Calculated properties

## Co3Ru in P4/mmm, tetragonal, on the lattice of MnCo3
DFT-r2SCAN results
DOS near EF (about ±0.2 eV): 0.884 states/eV per atom
spin polarization around the Fermi energy: -49.83 %
largest atomic spin magnetic moment: 2.152 μB

## Os2NpSi2 in I4/mmm, tetragonal
WC results
DOS near EF (about ±0.2 eV): 2.047 states/eV per atom
spin polarization around the Fermi energy: 71.97 %
largest atomic spin magnetic moment: 3.214 μB

## Zn4Pd4Mg in I4/mmm, tetragonal
DFT-PBEsol results
DOS near EF (about ±0.2 eV): 0.396 states/eV per atom

## SnNi6Sr2 in C2/m, monoclinic, -1% uniaxial strain along [100]
DFT-HSE06 results
DOS near EF (about ±0.2 eV): 0.293 states/eV per atom
strain energy Es: 0.186 meV per atom
uniaxial stress (tension positive): -0.535 GPa

## Pt2HfS2Se4 in P3m1, trigonal, at 1 GPa
rev-vdW-DF2 results
DOS near EF (about ±0.2 eV): 0.108 states/eV per atom

## NiPt3Fe4 in C2/m, monoclinic
HISS results
DOS near EF (about ±0.2 eV): 0.354 states/eV per atom
spin polarization around the Fermi energy: -54.61 %
largest atomic spin magnetic moment: 3.422 μB

## ReV2S6 in Cm, monoclinic, on the lattice of Ta2ReS6
rev-vdW-DF2 results
DOS near EF (about ±0.2 eV): 0.447 states/eV per atom

## LaCuO3 in R-3c, +1% uniaxial strain along [11-20]
LAK results
DOS near EF (about ±0.2 eV): 0.244 states/eV per atom